Calculated properties

With PBEsol, we obtain for strontium titanium oxide (SrTiO3) [Amm2] (at 6 GPa) a softest optical mode frequency at q = 0 (negative if unstable) of 86.15 cm⁻¹, an average electronic part of the relative permittivity of 6.307 and a long-wavelength refractive index n_∞ averaged over polarisation directions of 2.511. When SrTiO3 (Pm-3m) at ambient pressure is measured, the refractive index is 2.49 (average index). When SrTiO3 (perovskite, Pm-3m) at ambient pressure is measured, the electronic permittivity is 5.2.
With PBE+D3(BJ), we obtain for Sb2Te3 [R-3m] (under uniaxial strain of +1.5% in the [11-20] direction, other dimensions fixed) a softest optical mode frequency at q = 0 (negative if unstable) of 49.98 cm⁻¹.
With SevenNet-l3i5+D3(BJ) (machine-learned potential), we obtain for Hf4S7Se [P3m1] a softest optical mode frequency at q = 0 (negative if unstable) of 17.07 cm⁻¹.
Calculations on B2C3Cu6O3 [Pmm2] with MACE-MPA-0 (machine-learned potential) yield a softest optical mode frequency at q = 0 (negative if unstable) of -168.7 cm⁻¹.